First-principles data

compound  space group  functional  V/N [Å3/atom]
CuMg8Hg2MoTe12  P1  r2SCAN+rVV10  32.6